Simulation summary

According to r²SCAN on r²SCAN+rVV10 geometries, a C atom (in CO; bonded to O, and to 3 Mo of the surface) of reacted CO2 (split into O (on Mo) and CO (on Mo)) on bare Mo(110) slab (adsorbate coverage of 0.89 per nm²) (remark: other products may be lower) has a Bader charge of C (ground state) of 0.19 e, a Bader charge of C (with the core hole, counting its charge) of -0.43 e and an adsorbate's gain of Bader electrons with the core hole (which overstates the charge transfer) of 1.10.

At the transition-state theory on HSE06-D3(BJ)//r²SCAN+rVV10 level, HfCl4 adsorbed on a full inhibitor layer of 1,2,4-triazole (bound by triazole + OH* → C2H2N3* + H2O; 3.4 per nm²), less one molecule per cell, on amorphous SiO2 film surface with an areal OH density of 4.1/nm² (supercell area of 1.45 nm²) (remark: not checked against measurements; one patch of a glass that a learned potential made; the slab has a lower form; with estimated vibrations) shows a Arrhenius activation energy of molecular desorption (250 °C) of 1.69 eV, a log10 of the rate constant of molecular desorption in s⁻¹ (150 °C) of -1.5, a log10 of the rate constant of molecular desorption in s⁻¹ (250 °C) of 2.4 and a log10 of the rate constant of molecular desorption in s⁻¹ (350 °C) of 5.0.

At the harmonic transition-state theory on RPBE//rev-vdW-DF2 level, the surface reaction CH2CH_ads → CH2C_ads + H_ads on single-crystal Ir(111) shows a log10 of the forward rate constant in s⁻¹ (200 °C) of 11.9, a log10 of the forward rate constant in s⁻¹ (300 °C) of 12.1, a log10 of the forward rate constant in s⁻¹ (400 °C) of 12.3 and a log10 of the backward rate constant in s⁻¹ (300 °C, per site at unit coverages) of 7.4.

According to r2SCAN meta-GGA, O_i defect in amorphous In-Zn oxide, cation ratio In:Zn = 1:3 (at a site where it rests at charge 0 as a peroxide ion, with O bonded to Zn at 2.12 Å, In at 2.16 Å, and O bonded to Zn at 1.99 Å, Zn at 2.04 Å, Zn at 2.13 Å, Fermi level at the conduction band minimum, against ½O2) (remark: a learned potential made the glass; not checked against measurements, and a related check on crystals missed; a single hole may be bound too weakly; one site in one model) has a formation energy (charge -1) of -0.01 eV.

According to GGA-PBEsol, the band of the bend of SiH bonded to three Si (2 modes per cell) at the reacting site after the step SiHCl3(g) → SiCl3* + H* (at the two atoms of one dimer (bare Si and bare Si)) on bare Si(001)-2×1 (simulation cell of 2.4 nm²) (remark: not checked against measurements; the product may have lower forms) has an infrared intensity (per cell, field normal to the surface) of 9.3 km/mol.

According to r²SCAN-D4//ωB97X-D3(BJ), the gas-phase DEA reaction ZrCl3(OAc) + e⁻ → ZrCl2(OAc) + Cl⁻ (remark: not checked against measurements) has a thermochemical threshold energy at 0 K of 1.22 eV.

At the r2SCAN meta-GGA level, Cu substituting for Al at the Σ3 (111)[1-10] symmetric tilt grain boundary in CsCl-type RhAl (one solute atom per 0.61 nm²) (remark: not checked against measurements; the fracture surfaces are metastable) shows a Rice-Wang change in the work of separation per solute atom (negative if embrittling) (solute left where the cleavage finds it) of 0.66 eV, a change in the work of separation per area (solute left where the cleavage finds it) of 0.17 J/m² and a free-surface segregation energy from a substitutional site in bulk RhAl (negative if bound) (solute left where the cleavage finds it) of 0.42 eV.

According to RPBE, the hcp Ru(0001) / 12.3 S atoms per nm² / hcp Ru(0001) junction (listed from the bottom up, close-packed rows parallel) (remark: the same calculation in r2SCAN missed its lab check; an idealized interface; a small or negative work is unsure) has a work of separation (at the weakest cut) of -0.02 J/m².

According to transition-state theory on optB88-vdW//r²SCAN+rVV10, the reaction MoO2(acac)* + H2 → MoHO(OH)(acac)* on β-Si3N4(0001) with 6.0 OH and 6.0 NH per nm², carrying the product of O-H* + MoO2(acac)2 → O-MoO2(acac)* + Hacac (10 Pa gas pressure, 1.50 nm² cell) (remark: not checked against measurements; the product can fall back, so it assumes a further step that takes 1 s; the slab has a lower form; with estimated vibrations) has a log10 of the net rate per site in s⁻¹, ignoring competing reactions (150 °C) of -17.5, a log10 of the net rate per site in s⁻¹, ignoring competing reactions (250 °C) of -16.4, a log10 of the net rate per site in s⁻¹, ignoring competing reactions (350 °C) of -15.6 and a log10 of the net rate per site in s⁻¹, ignoring competing reactions (450 °C) of -15.1.

According to r2SCAN meta-GGA, an O atom (neighbours Ga at 1.84 Å (which has 4 O), Zn at 1.94 Å (4 O), In at 2.08 Å (5 O); 3.29 Å from the defect) at an O vacancy (charge 0; the missing O was bonded to 1 In, 1 Ga and 1 Zn; nearest metals Zn at 1.6 Å, Ga at 1.8 Å, In at 2.5 Å, Zn at 2.6 Å and In at 3.1 Å) in low-density non-crystalline InGaZnO4 (mass density 5.24 g/cm³) (remark: such values missed their lab check; a learned potential made the glass) has a quadrupole coupling C_Q of ¹⁷O of 4.34 MHz and a field-gradient asymmetry η of 0.36.

According to scalar-relativistic LDA, the Hf–Pb pair (neutral atoms, isolated) (lowest-energy state found, with respect to the isolated atoms) (remark: not checked against measurements) has an interaction energy (1 Å apart) of 332.2 eV and an interaction energy (1.1 Å apart) of 212.3 eV.

According to r2SCAN meta-GGA, an O atom (bonded to 3 In and 1 Zn; 3.56 Å from the defect) at an O vacancy holding one H (charge -1; as H on metal; the missing O was bonded to 1 In, 1 Ga and 1 Zn; nearest metals Zn at 1.8 Å, In at 1.8 Å, In at 2.8 Å, In at 2.9 Å and Ga at 3.1 Å) in amorphous phase of In-Ga-Zn-O with 4:2:3 cation stoichiometry (remark: such values missed their lab check; a learned potential made the glass; metals trap two of the electrons, and in HSE06 such forms are almost never as stable as charge +1) has a quadrupole coupling C_Q of ¹⁷O of -2.94 MHz and a field-gradient asymmetry η of 0.38.

According to scalar-relativistic r²SCAN, the Ne–Ni pair (neutral atoms, isolated) (lowest-energy state found, with respect to the isolated atoms) (remark: not checked against measurements) has an interaction energy (1 Å apart) of 40.46 eV, an interaction energy (1.1 Å apart) of 24.08 eV, an interaction energy (1.2 Å apart) of 14.28 eV, an interaction energy (1.3 Å apart) of 8.541 eV, an interaction energy (1.4 Å apart) of 5.236 eV and an interaction energy (1.5 Å apart) of 3.299 eV.

According to ωB97X-D3(BJ), the gas-phase insertion SiF4 + SiH2 → SiH2FSiF3 has a Hirshfeld charge on the less positive Si at the reaction site in the product of 0.37 e and a Hirshfeld charge on the more positive Si at the reaction site in the product of 0.50 e.

At the scalar-relativistic r²SCAN level, the Tc–Ag pair (neutral atoms, isolated) (lowest state found, a positive value means Ag is the positive end of the dipole) shows a dipole moment (1.4 Å apart) of -3.33 D, a dipole moment (1.5 Å apart) of -0.91 D, a dipole moment (1.6 Å apart) of -0.95 D, a dipole moment (1.8 Å apart) of -0.96 D, a dipole moment (2 Å apart) of -1.27 D and a dipole moment (2.2 Å apart) of -1.11 D.

According to r2SCAN meta-GGA, P on the Al site at the Σ11 (113)[1-10] symmetric tilt grain boundary in L1_2 Al3Sc (energetically preferred site, 1.11 nm² of boundary area per solute atom) has a shortest P-Sc distance from the solute of 2.69 Å, a shortest P-Al distance from the solute of 2.78 Å, a Bader charge of the P solute of -1.88 e and a Voronoi volume of the P solute of 16.8 Å³.